Q: What does LDA give for AgInSe2 [P3m1]?
A: The elastic stiffness c33 is 84.16 GPa and the elastic stiffness c44 is 9.22 GPa.

Q: What does HSE06@PBE give for the (100) surface of Ge4Si [C2/m] (5.7 Å film, hydrogen-capped)?
A: The valence band maximum below the vacuum level is 5.40 eV.

Q: What does r2SCAN give for K5NaSb2 [No. 156]?
A: The electron effective mass is 0.15 m_e.

Task: estimate the PBE+D3(BJ) result for Ga3Al9O16N2 [No. 1] (widely separated impurity pair).
Answer: calculated maximum gap around the Fermi energy 2.185 eV and calculated energy separation between the highest filled and lowest empty states 1.074 eV